DFT results

| crystal | space group | theory | remark | result |
|---|---|---|---|---|
| Dy1 K2 O8 Rb1 V2 | P-3m1, no. 164 | r²SCAN | - | volume 17 Å³ per atom |
| Ca2 Na1 O1 Sb1 | P4/mmm, no. 123 | r2SCAN shifted to the HSE06 gap | - | theoretical onset above band gap 0.04 eV; onset of direct absorption at 10 per μm 2.51 eV; direct absorption at 589 nm 7.0 per μm; efficiency of an ideal solar cell 0.5 μm thick by direct absorption 32.0 % |
| C26H30Co2N16O6 | P-1, no. 2 | r2SCAN+rVV10 | - | elastic constant (C24) -10.6 GPa; elastic constant (C25) -0.3 GPa; elastic constant (C26) 3.1 GPa; elastic constant (C34) -3.3 GPa; elastic constant (C35) -1.4 GPa; elastic constant (C36) -0.3 GPa |
| Ca1 Sr1 Zn3 | Cmcm, no. 63 | r²SCAN | - | reflectance (450 nm) 66 %; reflectance (550 nm) 70 %; reflectance (633 nm) 72 %; reflectance (650 nm) 73 % |
| CrSnO4 | P21/c | r2SCAN+U | - | magnetic moment 0.3 μB per atom |
| Ba1 Ga1 Ni1 | C2/m, no. 12 | r2SCAN+rVV10 | - | electrons per atom (filled shells, Ga 4p) 2.7; band centre from the Fermi level (filled shells, Ga 4p) -2.16 eV |
| Ag1 Br6 Os1 Rb1 | C2, no. 5 | r2SCAN+rVV10 | - | electron density of states mass 15 m_e; effective density of conduction states at 300 K 1.5e+21 per cm³; distance to the next conduction band of its spin 0.00 eV; hole mass 4.3 m_e; hole density of states mass 6.7 m_e; effective density of valence states at 300 K 4.3e+20 per cm³ |
| Ag3 Al1 Ga4 Sr2 | P-4m2, no. 115 | r²SCAN | metallic, and in good metals electrons carry most of the heat | bulk over shear modulus 2.32; longitudinal sound speed 3.99 km/s; transverse sound speed 2.09 km/s; mean sound speed 2.34 km/s; Debye temperature 250 K; minimum lattice thermal conductivity 0.59 W/(m K) |